Calculated properties

derived from the RPA on the volume (on r2SCAN's orbitals) run on ZnWN2 (R3m) finished: density by the RPA = 10.95 g/cm³
derived from the RPA on the volume (on r2SCAN's orbitals) run on BaH2 (P63/mmc) finished: density by the RPA = 4.61 g/cm³; vs experiment: BaH2 (Pnma): density = 4.21 g/cm³ (298 K)
derived from the RPA on the volume (on r2SCAN's orbitals) run on CoAuO2 (R-3m) finished: density by the RPA = 10.76 g/cm³
derived from the RPA on the volume (on r2SCAN's orbitals) run on Si3O4N2H2 (I-42d) finished: density by the RPA = 2.24 g/cm³
derived from the RPA on the volume (on r2SCAN's orbitals) run on Ga8O5(BO4)(BO3)3 (Cm) finished: density by the RPA = 4.34 g/cm³
derived from the RPA on the volume (on r2SCAN's orbitals) run on cubic Ba2BiSbO6 finished: density by the RPA = 7.43 g/cm³
derived from the RPA on the volume (on r2SCAN's orbitals) run on Ba2NiThO6 (Fm-3m) finished: density by the RPA = 7.57 g/cm³
derived from the RPA on the volume (on r2SCAN's orbitals) run on MgCN2 (R-3m) finished: density by the RPA = 2.46 g/cm³
derived from the RPA on the volume (on r2SCAN's orbitals) run on Pd7H5 (Immm) finished: density by the RPA = 10.79 g/cm³
derived from the RPA on the volume (on r2SCAN's orbitals) run on BeSi2O5 (Aem2) finished: density by the RPA = 2.60 g/cm³
derived from the RPA on the volume (on r2SCAN's orbitals) run on ordered Ta0.6Nb0.4Ir3 (R-3m) finished: density by the RPA = 20.27 g/cm³
derived from the RPA on the volume (on r2SCAN's orbitals) run on KLi2(OH)3 (P21/m) finished: density by the RPA = 2.02 g/cm³